DFT results

initially bare tetragonal SrTiO3(001), SrO-ended, after adsorbing 9.9 HF per nm², 1.21 nm² cell; r2SCAN+rVV10 (remark: a rebuilt layer, which a real surface needn't reach; from a provisional projection); arithmetic mean of the H-O ICOHP over added H atoms bonded to 1 O -9.13 eV; ICOBI-derived mean bond order of H–O bonds formed by added H having 1 O in the first coordination shell 0.74
HCl-adsorbed a-InGaZnO4 (3.4 HCl/nm², initially bare surface), surface area of 1.16 nm² per cell; r2SCAN+rVV10 (remark: a rebuilt layer, which a real surface needn't reach; from a provisional projection; one patch of a glass that a learned potential made); arithmetic mean of the H-O ICOHP over added H atoms bonded to 1 O -9.27 eV; ICOBI-derived mean bond order of H–O bonds formed by added H having 1 O in the first coordination shell 0.78
otherwise bare In2O3(111) slab in the bixbyite structure carrying 6.8 adsorbed HCl per nm², surface area of 1.78 nm² per cell; r2SCAN+rVV10 (remark: a rebuilt layer, which a real surface needn't reach; from a provisional projection); arithmetic mean of the H-O ICOHP over added H atoms bonded to 1 O -9.07 eV; ICOBI-derived mean bond order of H–O bonds formed by added H having 1 O in the first coordination shell 0.74
a rearranged form of bare monoclinic ZrO2(001), after adsorbing 5.6 HCl per nm², 1.07 nm² cell; r2SCAN+rVV10 (remark: a rebuilt layer, which a real surface needn't reach; from a provisional projection); arithmetic mean of the H-O ICOHP over added H atoms bonded to 1 O -9.06 eV; ICOBI-derived mean bond order of H–O bonds formed by added H having 1 O in the first coordination shell 0.74